Task: estimate the LDA result for rock-salt CdS.
Answer: relative energy vs. the P3m1 polymorph 14.88 meV atom⁻¹

Task: estimate the HSE06 result for wurtzite MgS [P6$_3$mc, #186] (hexagonal wurtzite as starting point) (remark: doubtful: it includes the strain energy of another functional's geometry).
Answer: relative energy vs. the P3m1 polymorph -6.98 meV atom⁻¹